formula & symmetry & system & functional & remark & result \\
\hline
amorphous InGaZnO_x (In/Ga/Zn molar ratio 1/2/1) & - & Zn atom (bonded to 4 O at 1.94 to 2.09 Å), quenched structure 5, no defects & r²SCAN & such values missed their lab check; a learned potential made the glass & C_Q (e²qQ/h) of ⁶⁷Zn -18.4 MHz; asymmetry parameter of the nuclear quadrupole interaction 0.59 \\
a shorted capacitor of monoclinic (P21/c) HfO2 (001) between Rh(110) electrodes & - & 8 cation planes thick, clamped to the polar phase's lattice, twofold axis a along the polar phase's long axis, fcc Rh strained to fit the film, abrupt single-domain model & PBEsol with a finer k-mesh on r²SCAN+rVV10 geometries & not checked against measurements & E − E_polar for the same capacitor stack -53 meV per formula unit \\
m-zirconium oxide & - & Ga_Zr, charge +2, spin 3/2, about C1 symmetry, nucleus: O with 3 Zr at 2.06 to 2.14 Å, 4.72 Å from the atom with the most spin & r²SCAN on HSE06 geometries & a lower, rearranged state exists; in a test radical the isotropic part was over 25% off the all-electron value & isotropic part of the ¹⁷O hyperfine tensor -4.20 MHz; ¹⁷O dipolar hyperfine coupling T (A∥ = a_iso + 2T) -4.44 MHz \\
Si(100)-(2×1) surface made up of H–Si–Si–OH dimers with all OH groups on one side of the row & - & band of the symmetric Mo-O stretch of O bonded to Mo (one mode per cell) at the reacting site before the step O-H* + O-MoO2Cl* → (O)2MoO2* + HCl (earlier: MoO2Cl2 binds at O-H and loses Cl as HCl), cell covering 1.2 square nanometres & rev-vdW-DF2 & - & mean length of the bonds involved in the stretch 1.703 Å \\
wurtzite aluminium nitride & P63mc & Ga_Al-Mg_Al pair, charge 0, spin 1/2, about Cs symmetry, nucleus: Mg with 4 N at 1.99 to 2.24 Å, part of the defect, 2.24 Å from the atom with the most spin & HSE06 & the isotropic part lacks core polarization & ²⁵Mg principal hyperfine coupling constant of smallest magnitude 5.23 MHz; ²⁵Mg HFC principal component A_ii (middle in magnitude) 10.6 MHz; ²⁵Mg principal hyperfine coupling constant of largest magnitude 10.6 MHz \\
amorphous indium-zinc oxide (2:1 In:Zn) & - & O atom (bonded to 3 In and 1 Zn; 2.71 Å from the defect) at an O vacancy holding two H (charge +2; as one H on metal and a hydroxyl; the missing O was bonded to 4 In; nearest metals In at 1.9 Å, In at 2.0 Å, In at 2.4 Å, In at 2.6 Å and In at 3.3 Å) & r²SCAN & not checked against measurements; a learned potential made the glass; includes a lasting rearrangement of the glass; without the cell's charged background, about 0.2 eV higher per unit of positive charge; with the core hole its sign may differ & initial-state O 1s binding energy relative to the average for oxygen in the defect-free film 0.37 eV; initial-state O 1s core-level binding energy shift relative to the same atom in the defect-free structure 0.05 eV \\
Pd2Si & P-62m & Au on Pd's site, the lowest of the inequivalent sites, rich limits set by the pure elements or spontaneous vacancies, ignoring other compounds & RPBE on r²SCAN geometries & not checked against measurements & Au impurity formation energy in the Pd-rich limit, referenced to bulk Au 0.89 eV; Au impurity formation energy in the Si-rich limit, referenced to bulk Au -0.10 eV \\
gaseous TaF4(OiPr) & - & name: tetrafluoro(isopropoxo)tantalum & G0W0@ωB97X-D3(BJ)//ωB97X-D3(BJ) & not checked against measurements & ionization energy of occupied level 1, counted from the highest, degenerate levels grouped 12.3 eV; ionization energy of occupied level 2, counted from the highest, degenerate levels grouped 12.4 eV; ionization energy of occupied level 3, counted from the highest, degenerate levels grouped 13.9 eV; ionization energy of occupied level 4, counted from the highest, degenerate levels grouped 14.0 eV; ionization energy of occupied level 5, counted from the highest, degenerate levels grouped 14.2 eV; ionization energy of occupied level 6, counted from the highest, degenerate levels grouped 14.6 eV \\
manganese at the Σ13 (431)[-111] symmetric tilt boundary of body-centered cubic Mo & - & Mo substitutional site, 2.9 Å off the boundary plane, 1 solute/1.01 nm² & r²SCAN & this method missed its lab check & segregation energy relative to a substitutional site in bulk Mo (negative = favorable segregation) 0.00 eV \\
AlGaSb2 & P-4m2 & Ni_Ga, atomically ordered alloy & r²SCAN+rVV10 with HSE06 band edges & spin-orbit coupling matters here, and is left out; less sure for a partly filled d or f shell; this method missed its lab check & charge-state transition level (0/−) referenced to the VBM 0.41 eV; charge-state transition level (0/−) under the CBM 0.68 eV \\
4H-carborundum & P63mc & Ga_Si-Si_C pair, 4H polytype, charge 0, spin 1/2, on the hexagonal site of Si and the quasi-cubic site of C, about Cs symmetry, nucleus: C with 3 Si at 1.85 to 1.86 Å and 1 Ga at 1.95 Å, 3.28 Å from the atom with the most spin & HSE06 & - & smallest-magnitude principal component of the carbon-13 HFC tensor 1.34 MHz; principal ¹³C hyperfine coupling constant of intermediate magnitude 1.65 MHz; largest-magnitude principal component of the carbon-13 HFC tensor 15.4 MHz; part of the ¹³C hyperfine constant a_iso due to core-electron spin polarization -4.60 MHz \\
Al(CH3)2/Al3Ti(110) (Al termination, CH3CH(CH3)O precoverage 3.6 nm⁻²) & - & 1.4 nm² of surface per periodic cell & rev-vdW-DF2 & this method missed its lab check on clean surfaces; the layer rearranges into a higher form than its reference, and a lower one may exist; an adsorbed state may be short-lived & energy of formation from Al(s), CH4(g) and H2(g) 0.63 eV; shift in adsorption energy vs. the clean surface (positive if weaker) 0.16 eV \\
non-polar orthorhombic (Pbcn) Hf0.5Zr0.5O2 with Al on 12.5% of the cation sites and W on 6.25% of the cation sites & - & stress-free, one quasi-random Hf13Zr13Al4W2O64 cell & r²SCAN+rVV10 & - & effective coordination number of tungsten 5.3; average bond length of W 1.890 Å; effective coordination number of oxygen 2.7; average bond length of O 2.039 Å \\
tetragonal strontium titanium oxide & I4/mcm & Co_Ti, M_tot = 1 μ_B at q = 0, M_tot = 2 μ_B at q = -1, metastable state at q = -1 & DD-r²SCAN & the spin is unsure; a lower electronic state was found; depends on the cell's size; may include a distortion of the host itself & charge-state transition level (0/−) referenced to the VBM 1.33 eV; charge-state transition level (0/−) under the CBM 2.42 eV \\
rutile stannic oxide & P42/mnm & N_O-Ta_Sn pair, ground-state structure at each charge state q & HSE06 & the pair may not be bound; not checked against measurements & relaxation volume at charge +1, Fermi level at the top of the valence band 1.1 Å3; relaxation volume (charge state +1, electron reservoir at the CBM) 9.9 Å3 \\
amorphous gallium-zinc oxide (2:1 Ga:Zn) & - & O atom (neighbours Ga at 1.80 Å (which has 4 O), Ga at 1.81 Å (4 O), Zn at 1.94 Å (4 O); 2.79 Å from the defect) at an O vacancy (charge +2; the missing O was bonded to 2 Ga and 1 Zn; nearest metals Zn at 2.2 Å, Ga at 2.7 Å, Ga at 3.3 Å, Ga at 3.5 Å and Zn at 3.5 Å) & LAK on r²SCAN geometries & such values missed their lab check; a learned potential made the glass & electric quadrupole coupling constant C_Q of the O-17 nucleus 4.45 MHz; asymmetry parameter of the nuclear quadrupole interaction 0.49 \\